DFT results

At the PET-OMat-S (machine-learned potential) level, tetragonal YCoSi [P4/nmm] (remark: without LO-TO splitting) shows a highest phonon wavenumber at q = 0 (without LO–TO splitting) of 359 cm^-1. At the DFT (PBEsol) level, a (110)-oriented film of Sr2Ni3 (approx. thickness 9 Å, Ca instead of the outermost Sr) shows a calculated band-gap energy of 0.00 eV. At the HSE06 hybrid DFT level, a (1 1 0) slab of tetragonal ordered PbS0.5Se0.5 [I41/amd] (6.4 Å thick film) (remark: doubtful: it includes the strain energy of another functional's geometry) shows a surface energy per unit area of 0.57 J/m2. At the DFT (PBEsol) level, NaLiMgZrSe4 [P2/m] shows an electron effective mass of 0.38 mₑ. At the DFT-LDA level, scandium-site barium in AlB2-type ScB2 [P6/mmm] (1 out of 8) shows a DOS within ~0.4 eV of E_F of 0.383 states/eV per atom. At the r2SCAN+rVV10 level, a (1 1 0) slab of tetragonal MnCoCdSi [P4mm] (5.8 Å thick film) shows a calculated band-gap energy of 0.00 eV. At the DFT (PBEsol) level, a (1 0 0) slab of orthorhombic CdZn4Se4Te [Imm2] (8.2 Å thick film) shows an electron affinity (EA) of 3.87 eV. At the r2SCAN+rVV10+SOC level, monoclinic AgAl4 [C2/m] shows a DOS within ~0.4 eV of E_F of 0.336 states/eV per atom.